BLYP gives trigonal SrAu2AgZn2 [No. 164] (remark: doubtful) an electronic DOS in a window of about ±0.4 eV centered on the Fermi energy of 0.396 states/eV per atom.
r²SCAN+D3(BJ) gives Br substituting for Se (site 2 of 2) in NbSe2 [P63/mmc] (1 in 32) (remark: doubtful: the cells may differ in a second way, such as a distortion that only some of them made, so their differences needn't come from the stated change) an electronic DOS in a window of about ±0.4 eV centered on the Fermi energy of 0.535 states/eV per atom.
DFT (PBEsol) predicts that Ga at the Al position (Ga_Al) (site 1 of 5) in tetragonal MgLa2Al7 [No. 115] (1 out of 28) has an electronic DOS in a window of about ±0.4 eV centered on the Fermi energy of 0.463 states/eV per atom.
hybrid DFT (HSE06) predicts that P at the Sb position (P_Sb) (3-fold site) in monoclinic BaSb3 [No. 12] (1 out of 24) has an electronic DOS in a window of about ±0.4 eV centered on the Fermi energy of 0.103 states/eV per atom.